| Formula | Space group | Functional | Calculated band gap [eV] |
|---|---|---|---|
| yttrium titanium niobium oxide YTiNbO$_{6}$ | P2$_{1}$/c | HSE06 | 4.69 |